Calculated properties

We ran r²SCAN on ullmannite-type PdSbS (P213) and found that its density of states at the Fermi energy is 0.35 per eV per atom.

When La<sub>7</sub>Zn<sub>3</sub> (C2/m, monoclinic) is calculated with r²SCAN, the density of states at the Fermi energy is 0.97 per eV per atom.

We ran r²SCAN on V2Au (C2/m) and found that its density of states at the Fermi energy is 0.83 per eV per atom.

When Sc<sub>5</sub>Al<sub>2</sub>Bi (I4/mcm, tetragonal) is calculated with r²SCAN, the density of states at the Fermi energy is 0.65 per eV per atom.